V3C2 (space group R-3c), (0001) surface, 9.1 Å film | r²SCAN | mean nearest-neighbour distance 1.960 Å | slab thickness between the outermost nuclei 8.606 Å | shortest nearest-neighbor distance 1.900 Å
NpPd3 (space group P63/mmc), (0001) surface, 21.3 Å film | PBEsol | mean nearest-neighbour distance 2.824 Å | slab thickness between the outermost nuclei 19.13 Å | shortest nearest-neighbor distance 2.775 Å
(11-20) Co5Cu surface (space group P-6m2), 7.4 Å film | r²SCAN | mean nearest-neighbour distance 2.380 Å | slab thickness between the outermost nuclei 6.147 Å | shortest nearest-neighbor distance 2.359 Å
BiIn3Sb2Te9 (space group Cm), sheet, 1 layer | r2SCAN+D3(BJ) | mean nearest-neighbour distance 2.951 Å | thickness d from the bottommost to the topmost atom 7.259 Å | lattice constant a 4.265 Å | unit cell dimension b 22.15 Å